First-principles data

Within DFT (PBEsol), a sheet of WMoSe4 (+0.75% uniaxial strain in its plane, at right angles to a shortest lattice vector) is found to have a lowest optical phonon frequency at Γ (imaginary shown as negative) of 101.3 1/cm.
LiNbO3-type magnesium titanium trioxide (R3c) was studied in rigid-ion Morse (force field), where its lowest optical phonon frequency at Γ (imaginary shown as negative) equals 210.6 1/cm.